Ba₄CaAl₅Sn [No. 187], Pb_Sn center, 1 out of 4 by HSE06 → substitution energy E_sub 0.10 eV
CrSb₃S₈ [No. 166], V_S[0] center (next to 3 Sb), 24-atom supercell, elemental reference states by HSE06 (remark: doubtful: it includes the strain energy of another functional's geometry) → formation energy 0.61 eV
SrCaAu2Ga2 [P-3m1], (11-20) surface, 6.8 Å film by PBEsol → E_vac − E_F 3.54 eV
Hf₂Zr₂S₅Se₃ [No. 156], P_S center (site 5 of 5), 1 out of 15 by MS-PBEl (remark: doubtful: it includes the strain energy of another functional's geometry) → substitution energy E_sub 2.86 eV
(100)-oriented MnNi₃ surface [No. 139], 5.2 Å thick by r2SCAN (remark: not the ground state) → magnetic moment per atom 1.52 Bohr magnetons per atom
BeSnPAs [No. 24], Bi_Sn center, 1 out of 10 by mBJ → total spin magnetic moment of the cell 1 μ_B, largest on-site spin moment 0.130 μ_B
A7 elemental antimony, Y_Sb center, doped with 1.85% yttrium by r2SCAN → average DOS within approximately ±0.4 eV of the Fermi level 0.157 states/eV per atom
(101̄0)-oriented Sr₂CaAg₃ surface [No. 164], 13.9 Å thick by PET-OMAD-S (machine-learned potential) → γ_surf 0.57 J/m²
TiMo₃S₅Se₃ [No. 8], In_Mo center (site 3 of 3), 1 out of 6 by r²SCAN+D3(BJ) → substitution energy E_sub 3.21 eV
BN [F-43m], Pt substituting for B, 1 in 27 by PBEsol (remark: doubtful: the moment doesn't fit the electron count, so bands are partly filled on this k-mesh) → total spin magnetic moment of the cell 1.254 μ_B, largest on-site spin moment 0.346 μ_B
A15 V₃Sn [No. 223] by LDA → average DOS within approximately ±0.4 eV of the Fermi level 1.411 states/eV per atom
HfZrVS₆ [No. 8] by HSE06+D3(BJ) (remark: doubtful) → calculated band gap 0.76 eV
Ge2SbSe3 [P-1], neutral Sb interstitial, 36-atom cell by r²SCAN+rVV10 → largest displacement of a host atom 0.240 Å
Sc₄TiN₄ [No. 87] by PBEsol → atomic volume 12.0 Å^3/atom
Co6Cu [C2/m], Ga substituting for Co (next to 10 Co and 2 Cu), 1 in 30 by MACE-MPA-0 (machine-learned potential) → substitution energy E_sub -0.41 eV
(110)-oriented YZn₄Ga₂ surface [No. 65], 11.6 Å thick by PBEsol → γ_surf 1.26 J/m²
Y2ScGa9 [P4/mmm], neutral Ga vacancy (site 3 of 4), 48-atom cell by r2SCAN → average DOS within approximately ±0.4 eV of the Fermi level 0.353 states/eV per atom
(101̄0)-oriented Sc₃Ir₂In₃ surface [No. 189], 12.8 Å thick by r2SCAN → E_vac − E_F 3.52 eV
PtAgCuAl₃ [No. 25], Fe_Cu center, 1 out of 4 by PBEsol → average DOS within approximately ±0.4 eV of the Fermi level 0.455 states/eV per atom, spin polarisation in the vicinity of the Fermi level -8.50 %, total spin magnetic moment of the cell 0.551 μ_B, largest on-site spin moment 0.733 μ_B
HfZrAsP [No. 186] by HSE06 → average DOS within approximately ±0.4 eV of the Fermi level 0.213 states/eV per atom
Sc₆C₂Bi₃ [No. 139] by PBEsol → calculated band gap 0.00 eV
cobalt distannide (CoSn₂), (100)-oriented slab, around 13 Å in thickness by r2SCAN → E_vac − E_F 4.37 eV
CaZn3Al [I4mm] by r2SCAN → cell parameter a 4.246 Å, unit-cell parameter c 10.58 Å, mass per unit volume 4.585 g/cm^3, average nearest-neighbor distance ⟨d_NN⟩ 2.660 Å, shortest interatomic distance 2.501 Å
(112̄0)-oriented Ge₃Si₂C surface [No. 156], 5.5 Å thick by r²SCAN+rVV10 → E_vac − E_F 4.83 eV
UOs₂Si₂ [No. 69], As_Si center, 1 out of 16 by SevenNet-0 (machine-learned potential) → substitution energy E_sub 0.78 eV
HfGeSe₄ [No. 88] by r2SCAN → cell parameter a 6.262 Å, unit-cell parameter c 13.92 Å, mass per unit volume 6.899 g/cm^3, average nearest-neighbor distance ⟨d_NN⟩ 2.480 Å, Hf–neighbour distance averaged over the 8 closest atoms 2.795 Å
(112̄0)-oriented V₆WO₁₂ surface [No. 148], 8.9 Å thick by PBEsol → magnetic moment per atom 0.63 Bohr magnetons per atom
TiMoCo₆Al₄ [No. 139] by r2SCAN → atomic volume 11.7 Å^3/atom
(101̄0)-oriented Cs₂SnHgBr₆ surface [No. 148], 9.2 Å thick by PBEsol (remark: doubtful: the cells may differ in a second way, such as a distortion that only some of them made, so their differences needn't come from the stated change) → γ_surf 0.09 J/m²
TaMo3Se7Te [Cm], neutral Mo vacancy (next to 5 Se and 1 Te), 24-atom cell by r2SCAN → average DOS within approximately ±0.4 eV of the Fermi level 0.409 states/eV per atom
UAl3 [Pm-3m], In substituting for Al, 1 in 24 by PBEsol (remark: not the ground state) → cell parameter a 4.234 Å, ⟨d⟩ from the doped site to its 12 NNs 3.038 Å, ΔV_atom/V_atom 1.175 %
inverse Heusler Mn2CoGe [F-43m] by vdW-DF-cx → average DOS within approximately ±0.2 eV of the Fermi level 0.832 states/eV per atom, ⟨v_F⟩ 1.260 10⁵ m/s, spin polarisation in the vicinity of the Fermi level 96.11 %, largest on-site spin moment 2.525 μ_B